When the first saddle point on the reaction path for Ga–O bond rupture by HCl in water-solvated GaF2(H2O)-OGa(OH)2(H2O) (cluster model for Ga2O3) (3 further explicit waters, etchant at 1 mol/L, its parts already together, a path on which the metal first binds the new group; at this point: Ga-Cl forms) is calculated with B3LYP-D4/C-PCM, the d(Ga–O) for the bond to the leaving group is 1.912 Å, the magnitude of the unstable-mode frequency is 71 cm-1, the bond-forming Ga–Cl distance is 2.909 Å and the angle θ between the incipient bond and the bond to the leaving group (LG) is 75 degrees.

When gaseous Ga(O)Me⁺ (doublet, cation of: methyloxogallium) is calculated with ωB97X-D3(BJ), the r(Ga-O) is 1.762 Å, the r(Ga-C) is 1.904 Å and the ∠C–Ga–O is 180 degrees.

When the first saddle point on the reaction path for Ga–O bond rupture by NH3 in water-solvated Ga(OH)2(H2O)-OGa(OH)2(H2O) (cluster model for Ga2O3) (3 further explicit waters, etchant at 1 mol/L, a path on which the metal first binds the new group; at this point: Ga-N forms) is calculated with B3LYP-D4/C-PCM, the d(Ga–O) for the bond to the leaving group is 1.903 Å, the magnitude of the unstable-mode frequency is 146 cm-1, the bond-forming Ga–N distance is 2.872 Å and the angle θ between the incipient bond and the bond to the leaving group (LG) is 70 degrees.

We ran PBE0-D3(BJ) on gaseous Ga(thd) (thd: 2,2,6,6-tetramethyl-3,5-heptanedionato) and found that its R(Ga-O), central atom-ligand is 2.022 Å, its IAO atomic charge at the Ga centre is 0.41 e and its Bader charge of the central Ga atom is 0.73 e.